{"compound": "gas-phase dissociation V(NtBu)I3 → VI3 + NtBu", "method": "ωB97M-V//ωB97X-D3(BJ)", "remark": "not checked against measurements; the double hybrid and the other functionals disagree", "bond cleavage energy at 0 K [eV]": 3.63}
{"compound": "the gas-phase dissociation Ti(SiMe3)(OMe)3 → Ti(SiMe3)(OMe)2 + OCH3", "method": "B2GP-PLYP-D3(BJ)//ωB97X-D3(BJ)", "remark": "not checked against measurements", "bond cleavage energy at 0 K [eV]": 4.67}
{"compound": "Ru(CO)3(OH2)(g) dissociating to Ru(CO)2(OH2)(g) and CO(g)", "method": "CCSD(T)//ωB97X-D3(BJ)", "remark": "not checked against measurements; some of this molecule's thresholds have a large triples correction", "bond cleavage energy at 0 K [eV]": 1.47}
{"compound": "the gas-phase dissociation TiCl3(NMe2) → TiCl2(NMe2) + Cl", "method": "CCSD(T)//ωB97X-D3(BJ)", "remark": "not checked against measurements; some of this molecule's thresholds have a large triples correction", "bond cleavage energy at 0 K [eV]": 4.28}
{"compound": "gas-phase dissociation HNsBu2 → CH3CH2CH(CH3)NHC(CH3)CH2CH3 + H", "system": "parent molecule: di-sec-butylamine", "method": "CCSD(T)//ωB97X-D3(BJ)", "remark": "not checked against measurements", "bond cleavage energy at 0 K [eV]": 3.85}
{"compound": "gas-phase dissociation BMe2(SiMe3) → BMe(SiMe3) + CH3", "method": "CCSD(T)//ωB97X-D3(BJ)", "remark": "not checked against measurements", "bond cleavage energy at 0 K [eV]": 4.21}
{"compound": "the gas-phase dissociation TeCl(NHtBu) → TeCl + NHtBu", "method": "r2SCAN-D4//ωB97X-D3(BJ)", "remark": "not checked against measurements", "bond cleavage energy at 0 K [eV]": 2.10}
{"compound": "gas-phase dissociation Co(EtCp)H → CoH + EtCp", "method": "CCSD(T)//ωB97X-D3(BJ)", "remark": "not checked against measurements; spin-contaminated", "bond cleavage energy at 0 K [eV]": 3.65}
{"compound": "Cr(CO)5(NH3)(g) dissociating to Cr(CO)5(g) and NH3(g)", "method": "B2GP-PLYP-D3(BJ)//ωB97X-D3(BJ)", "remark": "not checked against measurements", "bond cleavage energy at 0 K [eV]": 1.41}
{"compound": "the gas-phase dissociation BMe2(SiMe3) → BMe2 + SiMe3", "method": "ωB97M-V//ωB97X-D3(BJ)", "remark": "not checked against measurements", "bond cleavage energy at 0 K [eV]": 3.72}
{"compound": "the gas-phase dissociation CrCp(NH2) → CrCp + NH2", "method": "PBE0-D3(BJ)//ωB97X-D3(BJ)", "remark": "not checked against measurements", "bond cleavage energy at 0 K [eV]": 3.67}
{"compound": "gas-phase dissociation Fe(C4H6)(CO) → Fe(CO) + 1,3-C4H6", "system": "ligand: butadiene", "method": "CCSD(T)//ωB97X-D3(BJ)", "remark": "not checked against measurements; some of this molecule's thresholds have a large triples correction; a ground state's spin is unsure", "bond cleavage energy at 0 K [eV]": 2.62}
{"compound": "gas-phase dissociation LaEt2(OH) → LaEt2 + OH", "method": "CCSD(T)//ωB97X-D3(BJ)", "remark": "not checked against measurements", "bond cleavage energy at 0 K [eV]": 5.38}
{"compound": "the gas-phase dissociation BMe2(OCH2CF3) → BMe(OCH2CF3) + CH3", "method": "CCSD(T)//ωB97X-D3(BJ)", "remark": "not checked against measurements", "bond cleavage energy at 0 K [eV]": 4.41}
{"compound": "Cr(CO)4(OH2)(g) dissociating to Cr(CO)4(g) and H2O(g)", "method": "B2GP-PLYP-D3(BJ)//ωB97X-D3(BJ)", "remark": "not checked against measurements", "bond cleavage energy at 0 K [eV]": 1.22}
{"compound": "the gas-phase dissociation LaEt3 → LaEt2 + C2H5", "method": "ωB97M-V//ωB97X-D3(BJ)", "remark": "not checked against measurements", "bond cleavage energy at 0 K [eV]": 2.80}